We ran DFT-PBE on neutral V_N (site 1 of 5) in Sc2In2AlN5 (space group Imm2) (30-atom cell, from the pure elements) (remark: doubtful: it includes the strain energy of another functional's geometry) and found that its defect formation energy is 1.67 eV. We ran PW91 on neutral V_Sr in Sr2RuNbO6 (space group I4/m) (30-atom cell, from the pure elements) (remark: doubtful: it includes the strain energy of another functional's geometry) and found that its defect formation energy is 5.34 eV. When a neutral N vacancy (site 1 of 8) in Sc3In4GaBAl3N12 (space group P3) (24-atom cell, from the pure elements) is calculated with DFT-PBEsol, the defect formation energy is 3.99 eV. When neutral V_Th in α-thorium disilicide (30-atom cell, Th-rich) is calculated with PET-MAD-S 1.6 (machine-learned potential), the defect formation energy is 3.77 eV. We ran DFT (LDA) on neutral V_Se (site 1 of 3) in TiSn2Se6 (space group P-3m1) (36-atom cell, from the pure elements) (remark: doubtful: the cells may differ in a second way, such as a distortion that only some of them made, so their differences needn't come from the stated change) and found that its defect formation energy is 1.28 eV. We ran DFT-PBEsol on a neutral As interstitial in In3As2Sb (space group I-4m2) (30-atom cell, from the pure elements) (remark: doubtful) and found that its defect formation energy is 2.13 eV. When a neutral Si vacancy in Ge2SiN4 (space group Cc) (28-atom cell, from the pure elements) is calculated with DFT-PBE (remark: doubtful: it includes the strain energy of another functional's geometry), the defect formation energy is 9.74 eV. When neutral H_i in ReO3-type tungsten trioxide (32-atom cell, W-rich) is calculated with vdW-DF-C09 (remark: doubtful: it includes the strain energy of another functional's geometry), the defect formation energy is 2.17 eV. When neutral V_P in MgCdPI (space group P3m1) (under -1% of biaxial strain in the (0001) plane (on the ordered crystal's own axes), 36-atom cell, from the pure elements) is calculated with DFT-PBE (remark: doubtful), the defect formation energy is 1.56 eV. We ran r2SCAN+rVV10 on neutral N_i in Cd2Al3CrS8 (space group R-3m) (28-atom cell, from the pure elements) (remark: doubtful: it includes the strain energy of another functional's geometry) and found that its defect formation energy is 2.60 eV. We ran DFT-r2SCAN on a neutral Si vacancy (site 2 of 5) in GeSi5N8 (space group Pm) (28-atom cell, from the pure elements) (remark: doubtful: it includes the strain energy of another functional's geometry) and found that its defect formation energy is 11.92 eV. We ran MACE-MPA-0 (machine-learned potential) on neutral V_N (site 6 of 8) in GeSi2N4 (space group Pm) (28-atom cell, from the pure elements) and found that its defect formation energy is 3.62 eV. We ran DFT-PBEsol on neutral O_i in cubic ruthenium ditelluride (24-atom cell, Te-rich) and found that its defect formation energy is 0.68 eV. When neutral V_B in AlB2-type manganese diboride (24-atom cell, B-rich) is calculated with PET-OMat-S (machine-learned potential), the defect formation energy is 0.40 eV. When neutral V_O (next to 2 Al and 1 Ge) in Ga2Al2GeO8 (space group C2/m) (26-atom cell, from the pure elements) is calculated with MACE-MPA-0 (machine-learned potential), the defect formation energy is 5.40 eV. When a neutral Ti vacancy in TiSnS4 (space group I-4) (30-atom cell, from the pure elements) is calculated with DFT-PBE (remark: doubtful: it includes the strain energy of another functional's geometry), the defect formation energy is 4.12 eV. We ran PET-OMat-S (machine-learned potential) on neutral V_Ga (site 1 of 3) in ordered Ga0.5Al0.5N (space group Cm) (36-atom cell, from the pure elements) and found that its defect formation energy is 7.35 eV. We ran PBE+D3(BJ) on a neutral O vacancy (site 2 of 3) in PdNb2O3S3 (space group Cm) (27-atom cell, from the pure elements) and found that its defect formation energy is 2.91 eV. When a neutral Al-on-Cu antisite in NiCuAl (space group P3m1) (27-atom cell, from the pure elements) is calculated with PET-OMat-S (machine-learned potential), the defect formation energy is -0.67 eV. When neutral V_C in Si2CGe (space group P-4m2) (32-atom cell, from the pure elements) is calculated with PET-OMat-S (machine-learned potential), the defect formation energy is 0.58 eV. We ran DFT-PBEsol on a neutral As vacancy (next to 1 Al and 3 In) in InAlAs2 (space group R3m) (32-atom cell, from the pure elements) (remark: doubtful) and found that its defect formation energy is 2.36 eV. When neutral V_Zr in monoclinic zirconia (24-atom cell, Zr-rich) is calculated with DFT (LDA) (remark: doubtful: it includes the strain energy of another functional's geometry), the defect formation energy is 17.74 eV. We ran DFT-r2SCAN on neutral V_Sc in MgScGaO4 (space group R3m) (28-atom cell, from the pure elements) and found that its defect formation energy is 14.26 eV. When neutral V_Au in YAuSn (space group P63mc) (36-atom cell, from the pure elements) is calculated with MACE-MPA-0 (machine-learned potential), the defect formation energy is 1.64 eV. We ran DFT-PBE on neutral V_W in W2MoSi6 (space group Fmmm) (27-atom cell, from the pure elements) and found that its defect formation energy is 3.29 eV. We ran DFT-PBEsol on neutral V_Al in RuCoNiAl (space group F-43m) (32-atom cell, from the pure elements) and found that its defect formation energy is 3.37 eV. When neutral Vac_Sn in VSnTe4 (space group P2/m) (24-atom cell, from the pure elements) is calculated with r2SCAN+rVV10 (remark: doubtful: it includes the strain energy of another functional's geometry), the defect formation energy is 1.36 eV. We ran DFT-PBE on neutral Mo_Pt (site 2 of 4) in TaMoPt4Si6 (space group Pm) (24-atom cell, from the pure elements) and found that its defect formation energy is 2.10 eV. When neutral V_N in NbMoCN (space group P3m1) (36-atom cell, from the pure elements) is calculated with PET-OMat-S (machine-learned potential), the defect formation energy is 2.21 eV. We ran PET-OMat-S (machine-learned potential) on neutral Ga_In in CuAu-ordered In0.5Ga0.5Sb (32-atom cell, from the pure elements) and found that its defect formation energy is -0.06 eV. When neutral As_Al (next to 1 As and 3 P) in ordered AlP0.5As0.5 (space group R3m) (28-atom cell, from the pure elements) is calculated with DFT-PBEsol, the defect formation energy is 2.41 eV. When neutral V_Mg in ordered Mg0.5Zn0.5O (space group R-3m) (28-atom cell, from the pure elements) is calculated with MACE-MPA-0 (machine-learned potential), the defect formation energy is 6.02 eV.